Computed values

PBEsol ΔSCF on r2SCAN+rVV10 geometries gives an F atom (in C2F3O2; bonded to C; one of 3 alike) of reacted CF3COOH (split into C2F3O2 (on Hf) and H (on O)) on bare monoclinic HfO2(-111) (coverage 0.76 per nm²) (remark: its lab check passed, but had no case like this; other products may be lower) an E_B(F 1s) (adsorbate-free surface E_vac = 0, calibrated to one experimental line) of 693.16 eV.